DFT results

Calculations on Y2Pd4Al3 [Cmce] with r2SCAN yield an absorption of a small sphere in water (400 to 700 nm) of 22 μm²/μm³ and an absorption of a small sphere in water (700 to 1350 nm) of 5.5 μm²/μm³. With r2SCAN, we obtain for SrPd3P [P4mm] an absorption of a small sphere in water (400 to 700 nm) of 18 μm²/μm³ and an absorption of a small sphere in water (700 to 1350 nm) of 6.0 μm²/μm³. Calculations on La2Pt4CuZn3 [P-4m2] with r2SCAN yield an absorption of a small sphere in water (400 to 700 nm) of 18 μm²/μm³ and an absorption of a small sphere in water (700 to 1350 nm) of 5.1 μm²/μm³. Calculations on TiTaGe2Sb2 [P4mm] with r2SCAN yield an absorption of a small sphere in water (400 to 700 nm) of 6.8 μm²/μm³ and an absorption of a small sphere in water (700 to 1350 nm) of 3.5 μm²/μm³. With r2SCAN, we obtain for TiV2W5 [I4/mmm] an absorption of a small sphere in water (400 to 700 nm) of 12 μm²/μm³ and an absorption of a small sphere in water (700 to 1350 nm) of 4.7 μm²/μm³. With r2SCAN, we obtain for Ag8GaAl4 [Amm2] an absorption of a small sphere in water (400 to 700 nm) of 14 μm²/μm³ and an absorption of a small sphere in water (700 to 1350 nm) of 3.1 μm²/μm³. With r2SCAN+rVV10, we obtain for RbMnSe2 [I-4m2] an absorption of a small sphere in water (400 to 700 nm) of 4.0 μm²/μm³ and an absorption of a small sphere in water (700 to 1350 nm) of 22 μm²/μm³. Calculations on MnCoRhZn [F-43m] with r2SCAN yield an absorption of a small sphere in water (400 to 700 nm) of 12 μm²/μm³ and an absorption of a small sphere in water (700 to 1350 nm) of 4.3 μm²/μm³. With r2SCAN, we obtain for Sr2Rh3Zn [R-3m] an absorption of a small sphere in water (400 to 700 nm) of 20 μm²/μm³ and an absorption of a small sphere in water (700 to 1350 nm) of 4.4 μm²/μm³. Calculations on Sc2RhZn [Pmma] with r2SCAN yield an absorption of a small sphere in water (400 to 700 nm) of 21 μm²/μm³ and an absorption of a small sphere in water (700 to 1350 nm) of 6.6 μm²/μm³. Calculations on ZrPdGa2 [Pnma] with r2SCAN yield an absorption of a small sphere in water (400 to 700 nm) of 11 μm²/μm³ and an absorption of a small sphere in water (700 to 1350 nm) of 3.6 μm²/μm³. With r2SCAN, we obtain for Ti2NbN3 [Immm] an absorption of a small sphere in water (400 to 700 nm) of 46 μm²/μm³ and an absorption of a small sphere in water (700 to 1350 nm) of 1.4 μm²/μm³. Calculations on K3Au5In [Imma] with r2SCAN yield an absorption of a small sphere in water (400 to 700 nm) of 24 μm²/μm³ and an absorption of a small sphere in water (700 to 1350 nm) of 6.0 μm²/μm³. With r2SCAN, we obtain for LaNi2Sb2 [P4/nmm] an absorption of a small sphere in water (400 to 700 nm) of 17 μm²/μm³ and an absorption of a small sphere in water (700 to 1350 nm) of 7.1 μm²/μm³. Calculations on Ba4YBi3O12 [Im-3m] with r2SCAN yield an absorption of a small sphere in water (400 to 700 nm) of 9.3 μm²/μm³ and an absorption of a small sphere in water (700 to 1350 nm) of 3.8 μm²/μm³. With r2SCAN, we obtain for SmAg2Ge2 [I4/mmm] an absorption of a small sphere in water (400 to 700 nm) of 17 μm²/μm³ and an absorption of a small sphere in water (700 to 1350 nm) of 6.4 μm²/μm³.